Computed values

GGA-PBEsol run on ordered Ga0.6Al0.4As0.8Sb0.2 in #160, biaxially strained by +1.6% in the (0001) plane, cell otherwise fixed finished: energy relative to the unstrained structure = 5.671 meV per atom, ⟨σ_∥⟩ (tension positive) = 2.369 GPa
GFN1-xTB (tight binding) run on MoSSe, 2D slab, under an in-plane biaxial strain of -1% finished: energy relative to the unstrained structure = 2.008 meV per atom, average in-plane stress σ_2D (+ tensile, − compressive) = -1.034 N/m
Stillinger-Weber (force field) run on Te2W, 2D slab, uniaxial strain of -3% parallel to the shortest primitive vector finished: energy relative to the unstrained structure = 8.989 meV per atom, uniaxial stress (tension positive) = -2.634 N/m
GFN1-xTB (tight binding) run on Al3AsP2 in #156, -3.6% uniaxial deformation along [0001], cell otherwise fixed finished: energy relative to the unstrained structure = 12.00 meV per atom, uniaxial stress (tension positive) = -5.097 GPa
SevenNet-0 (machine-learned potential) run on β-HfMo2O8, under biaxial strain of +1% in the (001) plane finished: energy relative to the unstrained structure = 1.292 meV per atom, ⟨σ_∥⟩ (tension positive) = 1.510 GPa
SevenNet-0 (machine-learned potential) run on AgTaO3 in R-3c, +4.5% uniaxial strain along [1-100] finished: energy relative to the unstrained structure = 5.943 meV per atom, uniaxial stress (tension positive) = 5.101 GPa
vdW-DF-cx run on ordered Sn0.75Si0.25O2 in #148, +1% axial strain in the [11-20] direction finished: energy relative to the unstrained structure = 0.975 meV per atom, uniaxial stress (tension positive) = 2.961 GPa
PET-OMat-S (machine-learned potential) run on ordered Sb2Se2.5S0.5, 2D slab, +1.6% in-plane uniaxial strain perpendicular to the shortest lattice vector finished: energy relative to the unstrained structure = 0.342 meV per atom, uniaxial stress (tension positive) = 0.197 N/m
MEAM (force field) run on Co2Fe5Ni3 in #10, +2% uniaxial deformation along [010], cell otherwise fixed finished: energy relative to the unstrained structure = 4.244 meV per atom, uniaxial stress (tension positive) = 5.724 GPa
GGA-PBEsol run on Ba2O6SnZr in #123, under biaxial strain of +2.4% in the (110) plane finished: energy relative to the unstrained structure = 15.36 meV per atom, ⟨σ_∥⟩ (tension positive) = 7.090 GPa
MACE-MPA-0 (machine-learned potential) run on CuGaSe2 in #194, under biaxial strain of -3% in the (0001) plane finished: energy relative to the unstrained structure = 12.45 meV per atom, ⟨σ_∥⟩ (tension positive) = -3.013 GPa
PET-OMat-S (machine-learned potential) run on MnFe2Pd3 in P4/mmm, +4.5% shear strain between [001] and [100] finished: energy relative to the unstrained structure = 7.883 meV per atom, shearing stress = 3.942 GPa